Computed values

crystal & system & functional & remark & result \\
\hline
InGaZnO$_{4}$ (amorphous, low density, 5.53 g/cm³) & O atom (bonded to 1 In, 1 Ga and 1 Zn; 2.76 Å from the defect) at an O vacancy holding one H (charge -1; as H on metal; the missing O was bonded to 3 In and 1 Ga; nearest metals Ga at 1.9 Å, In at 2.6 Å, In at 2.7 Å, In at 3.1 Å and Ga at 3.2 Å) & r2SCAN & not checked against measurements; a learned potential made the glass; metals trap two of the electrons, and in HSE06 such forms are almost never as stable as charge +1; includes a lasting rearrangement of the glass; without the cell's charged background, about 0.2 eV higher per unit of positive charge; with the core hole its sign may differ & initial-state O 1s core-level binding energy shift relative to the O average in the defect-free film -0.29 eV; ΔE$_{B}$(O 1s, initial state) with respect to the same site in the defect-free cell -0.03 eV \\
α-quartz SiO$_{2}$(0001) (9.7 geminal silanols per nm²) with adsorbed MoCl$_{5}$ & molecular adsorption, coverage 0.70 nm⁻² & r²SCAN+rVV10 & this method missed its lab check & E$_{slab}$+ads − E$_{slab}$ − E$_{ads}$,free -0.88 eV \\